First-principles data

When a complex of an interstitial Cu atom and S on the O site in monoclinic HfO₂ (P2₁/c) (charge +2, spin 1/2, on the O site with 3 Hf at a mean 2.08 Å, about C1 symmetry, nucleus: Hf with 7 O at 2.04 to 2.20 Å, 3.0 Å from the atom with the most spin) is calculated with r2SCAN on HSE06 geometries, the net spin on the atom (in its Voronoi cell) is -0.002 electrons.